Computed values

Formula  Space group  System  Theory  Result
diamond cubic Si  Fd-3m  interstitial O next to interstitial O, charge 0, Cs symmetry  PBEsol at r2SCAN's lattice  mean separation of one of the defect's two oxygen atoms from 2 neighbouring silicon atoms in a cell of 64 lattice sites sampled at one k-point 1.653 angstrom; mean O–Si distance over 2 neighbors of the other O of the defect pair in a 64-site cell with one k-point 1.661 angstrom
4H-SiC  #186  O–Si complex (O_i–Si_C), 4H structure, net charge -2, Cs-symmetric geometry  r²SCAN  average distance between the defect O atom and 2 neighboring Si atoms 1.743 angstrom; net μ_spin 0 μ_B